First-principles data

At the r2SCAN on HSE06 geometries level, Zn on the In site in InGaZnO₄ (space group P2/m) (Ga and Zn ordered in rows, charge +1, spin 1, on the In site with 6 O at a mean 2.19 Å, about Cs symmetry, nucleus: In with 6 O at 2.16 to 2.23 Å, 3.86 Å from the atom with the most spin, mean of 2 alike) shows a CQ(¹¹⁵In) of 141 MHz and a site spin magnetisation (Voronoi-cell integration) of -0.002 electrons.
At the r2SCAN+rVV10 level, (3-aminopropyl)triethoxysilane adsorbed on Ru(0001), with a full layer of H in fcc hollows (coverage 0.63 per nm², reacted: SiC9H24NO3 (with H from the surface, unbound)) (remark: not checked against measurements; other products may be lower) shows a reactive adsorption energy relative to the gas-phase molecule (negative = exothermic) of -1.42 eV.
According to r2SCAN on r2SCAN+rVV10 geometries, a surface Ir atom (bonded to 2 H and 9 Ir; 0.1 Å above the adsorbate-free surface's top heavy atom) beside reacted H2 (split into 2 × H (on Ir)) on bare (111)-oriented iridium surface (θ = 0.98 nm⁻²) (remark: other products may be lower) has an Ir Bader charge (ground state) of 0.01 e and a Bader charge on core-ionised Ir, counting the hole's positive charge of -0.14 e.
At the binary-encounter-Bethe (BEB) theory on Hartree-Fock orbitals with an ωB97M-V threshold level, gaseous MoO(OH)2 (name: dihydroxooxomolybdenum) (remark: not checked against measurements; Hartree-Fock's electronic state may differ from DFT's; a ground state's spin is unsure) shows a peak total electron-impact ionisation cross-section of 8.96 Å² and an electron energy at the ionization cross section maximum of 94 eV.